Within HSE, P42/nmc tetragonal Hf₀.₅Zr₀.₅O₂:(V,N), V on 6.25% of cation sites, N on 3.12% of anion sites (zero external stress, random alloy modelled by one Hf₁₅Zr₁₅V₂O₆₂N₂ SQS) (remark: not checked against measurements; the tetragonal cell is distorted, and is tetragonal only on average) is found to have a shortest edge length of the pseudo-cubic unit cell of 5.059 Å, a second-longest pseudocubic lattice parameter of 5.069 Å and a longest pseudocubic lattice parameter of 5.215 Å.
(Al, F)-codoped HfO₂ in the antipolar Pbca structure (3.12% cation and 1.56% anion substitution, respectively) (zero external stress, random alloy modelled by one Hf₃₁AlO₆₃F SQS) was studied in r²SCAN (remark: not checked against measurements), where its shortest edge length of the pseudo-cubic unit cell equals 4.999 Å, its second-longest pseudocubic lattice parameter equals 5.057 Å and its longest pseudocubic lattice parameter equals 5.222 Å.
Within r2SCAN+rVV10, polar orthorhombic (Pca21) Hf₀.₅Zr₀.₅O₂ with Mg on 3.12% of the cation sites and compensating vacancies on 1.56% of the O sites (lattice-matched to the polar phase's (001) plane under -3% biaxial strain, own minimum-energy orientation, cation disorder from a single Zr₁₆Hf₁₅MgO₆₃ SQS) (remark: not checked against measurements) is found to have a shortest edge length of the pseudo-cubic unit cell of 4.887 Å, a second-longest pseudocubic lattice parameter of 5.084 Å and a longest pseudocubic lattice parameter of 5.302 Å.
Within r2SCAN+rVV10, Hf₀.₅Zr₀.₅O₂ + 18.8 at.% Er (cation basis), orthorhombic Pbca, antipolar, with 4.69% of O sites empty to balance the dopant charge (zero external stress, random alloy modelled by one Hf₁₃Zr₁₃Er₆O₆₁ SQS) (remark: not checked against measurements; the antipolar phase is strongly distorted; a more distorted form of the stress-free antipolar phase is lower) is found to have a shortest edge length of the pseudo-cubic unit cell of 5.093 Å, a second-longest pseudocubic lattice parameter of 5.139 Å and a longest pseudocubic lattice parameter of 5.216 Å.
Within r²SCAN, P21/c ZrO₂ co-doped with 6.25% Ga on the cation sublattice and 3.12% F on the anion sublattice (zero external stress, random alloy modelled by one Zr₃₀Ga₂O₆₂F₂ SQS) (remark: not checked against measurements) is found to have a shortest edge length of the pseudo-cubic unit cell of 5.152 Å, a second-longest pseudocubic lattice parameter of 5.184 Å and a longest pseudocubic lattice parameter of 5.356 Å.
Within LDA, monoclinic (P21/c) ZrO2 (clamped to the polar phase's (101) plane at +1% biaxial strain, in its own lowest orientation) (remark: not checked against measurements) is found to have a shortest edge length of the pseudo-cubic unit cell of 4.995 Å, a second-longest pseudocubic lattice parameter of 5.066 Å and a longest pseudocubic lattice parameter of 5.279 Å.
monoclinic ZrO₂, space group P21/c, doped with samarium (18.8% of cation sites) and containing 4.69% compensating oxygen vacancies (zero external stress, random alloy modelled by one Zr₂₆Sm₆O₆₁ SQS) was studied in GGA-PBEsol (remark: not checked against measurements), where its shortest edge length of the pseudo-cubic unit cell equals 5.220 Å, its second-longest pseudocubic lattice parameter equals 5.243 Å and its longest pseudocubic lattice parameter equals 5.351 Å.
Within r²SCAN, Si-substituted Hf₀.₅Zr₀.₅O₂ with the tetragonal P42/nmc structure and an Si cation fraction of 6.25% (lattice-matched to the polar phase's (001) plane under 0% biaxial strain, own minimum-energy orientation, cation disorder from a single Hf₁₅Zr₁₅Si₂O₆₄ SQS) (remark: not checked against measurements; the tetragonal cell is distorted, and is tetragonal only on average) is found to have a shortest edge length of the pseudo-cubic unit cell of 5.034 Å, a second-longest pseudocubic lattice parameter of 5.055 Å and a longest pseudocubic lattice parameter of 5.320 Å.
Within LDA, Ge-doped m-ZrO₂ (P21/c), 18.8 cat% Ge (zero external stress, random alloy modelled by one Zr₂₆Ge₆O₆₄ SQS) (remark: not checked against measurements; the monoclinic phase is strongly distorted) is found to have a shortest edge length of the pseudo-cubic unit cell of 5.032 Å, a second-longest pseudocubic lattice parameter of 5.037 Å and a longest pseudocubic lattice parameter of 5.306 Å.
ZrO₂ in the tetragonal P42/nmc structure with Sr replacing 9.38% of the cations, charge-balanced by vacancies on 4.69% of the O sites (zero external stress, random alloy modelled by one Zr₂₉Sr₃O₆₁ SQS) was studied in r2SCAN+rVV10 (remark: not checked against measurements; the tetragonal cell is distorted, and is tetragonal only on average; nearer to cubic than to tetragonal), where its shortest edge length of the pseudo-cubic unit cell equals 5.141 Å, its second-longest pseudocubic lattice parameter equals 5.156 Å and its longest pseudocubic lattice parameter equals 5.166 Å.
tetragonal (P42/nmc) HfO2 with In on 6.25% of the cation sites and Nb on 6.25% of the cation sites (stress-free, one quasi-random Hf28In2Nb2O64 cell) was studied in HSE (remark: not checked against measurements; the tetragonal cell is distorted, and is tetragonal only on average), where its shortest edge length of the pseudo-cubic unit cell equals 5.073 Å, its second-longest pseudocubic lattice parameter equals 5.077 Å and its longest pseudocubic lattice parameter equals 5.217 Å.
Within LDA, t-phase (P42/nmc) Hf₀.₅Zr₀.₅O₂ with Y and Sc dopants on 3.12% and 3.12% of the cation sites and compensating vacancies on 1.56% of the O sublattice (zero external stress, random alloy modelled by one Hf₁₅Zr₁₅YScO₆₃ SQS) (remark: not checked against measurements) is found to have a shortest edge length of the pseudo-cubic unit cell of 5.023 Å, a second-longest pseudocubic lattice parameter of 5.026 Å and a longest pseudocubic lattice parameter of 5.093 Å.